SnS2 (I-42d), neutral Sn vacancy, 30-atom cell, Sn-rich / GGA-PBE / defect formation energy: 2.25 eV
MnP-type NiSi (Pnma, orthorhombic), Au-for-Ni substitution, 12.5% Au-doped / GGA-PBE / density of states within about 0.4 eV of the Fermi level: 0.330 states/eV per atom
Hf1 N3 Ti1 Zr1 (P3m1, trigonal), neutral vacant N site (next to 3 Hf and 3 Ti), 24 atoms per supercell, pure elements as reference / GGA-PBE / defect formation energy: 2.96 eV
Cd12 S9 Se1 Te2 (P31m, trigonal) / r²SCAN / mean electron mass: 0.13 m_e
B20 CoSi (P213), (001) surface, 11.0 Å film / PW91 / work function: 4.54 eV; vs expt.: CoSi (P213): work function 4.87 eV (polycrystal)
Sr2HfO4 (Pbam), (010) surface, 5.2 Å film / GGA-PBE / mean distance to the nearest neighbour: 2.166 Å / distance between the film's outermost nuclei: 3.624 Å / shortest distance between two atoms: 2.073 Å
Na1 Tl1 (110) (Pm3̄m, cubic), 16.3-Å-thick slab / vdW-DF2 / density of states within about 0.2 eV of the Fermi level: 0.547 states/eV per atom
Al1 As2 Ga2 P1 (112̄0) (P3m1, trigonal), 5.9-Å-thick slab / GGA-PBEsol / calculated band gap: 0.24 eV